DFT results

Compound & Space group & Theory & V/N [Å³/atom] \\
\hline
AlGaS$_{2}$Te & Cm & r²SCAN & 25.0 \\
Cd$_{2}$Zn$_{2}$Hg$_{2}$S$_{5}$Te & P1 & PET-OMat-S (machine-learned potential) & 25.7 \\
Rb2AcOsO6 & Fm-3m & SevenNet-l3i5 (machine-learned potential) & 16.9 \\
Nb$_{2}$Co$_{2}$Cu & P4/mbm & HSE & 13.8 \\
GeC & P4$_{2}$/mnm & GFN1-xTB (tight binding) & 13.1 \\
SrCaRuH$_{6}$ & F$\bar{4}$3m & GGA-PBEsol & 10.9 \\
ordered MgSe$_{0.5}$S$_{0.5}$ & Fmm2 & HSE & 30.6 \\
MnFe4Ni & Amm2 & PET-OMat-S (machine-learned potential) & 11.5 \\
BaCaCdAs$_{2}$ & Cmc2$_{1}$ & r²SCAN+D3(BJ)-ATM & 28.0 \\
TlOCl & Pmmn & r²SCAN+rVV10 & 20.9 \\
BeHgZnS3 & Imm2 & r²SCAN+SOC & 19.5 \\
CuAlTe$_{2}$ & Fdd2 & r²SCAN & 27.4 \\
TaNbAs4 & P1 & GGA-PBEsol & 17.7 \\
Ru$_{4}$CoNi$_{3}$Al$_{8}$ & I4/mmm & r²SCAN & 12.5 \\
V$_{4}$Al$_{5}$ & I4/mmm & GGA-PBEsol & 14.1 \\
LaPdGa2Al4 & P4/mmm & r²SCAN & 18.9 \\